Computed values

ordered Mg0.5Cd0.5S0.5Se0.5 (space group #156) was studied in DFT (r2SCAN), where its average volume per atom equals 25.8 Å³ per atom.
Within r2SCAN+D3(BJ), ordered V3Sn0.5Ge0.5 (space group #200) is found to have an average volume per atom of 13.9 Å³ per atom.
Ta6AgSn (space group Pm-3) was studied in DFT (r2SCAN), where its average volume per atom equals 18.1 Å³ per atom.
lithium hexafluorotantalate (space group #225) was studied in PET-MAD-S 1.6 (machine-learned potential), where its average volume per atom equals 14.9 Å³ per atom.
PbZnCuAgSe4 (space group #82) was studied in PET-OMat-S (machine-learned potential), where its average volume per atom equals 26.3 Å³ per atom.
Within PET-OMat-S (machine-learned potential), MoWGe4 (space group Cmmm) (at 3 GPa) is found to have an average volume per atom of 15.1 Å³ per atom.
Within DFT (PBEsol), AlNiCoNb (space group #216) (at 3 gigapascals) is found to have an average volume per atom of 12.7 Å³ per atom.
CdMg2Se2Te (space group Cmc21) was studied in DFT (r2SCAN), where its average volume per atom equals 29.2 Å³ per atom.
Within DFT (PBEsol), GaAl2Sb3 (space group I-4m2) is found to have an average volume per atom of 29.1 Å³ per atom.
Zn2Hg2BeSe5 (space group #119) ([100] axis strained uniaxially by -2.4%) was studied in hybrid DFT (HSE06), where its average volume per atom equals 23.9 Å³ per atom.
Within DFT (r2SCAN), Ga3Al3InP4Sb3 (space group #8) is found to have an average volume per atom of 24.5 Å³ per atom.
SnIn2S (space group #122) (under biaxial strain of -0.75% in the (001) plane) was studied in DFT (r2SCAN), where its average volume per atom equals 30.9 Å³ per atom.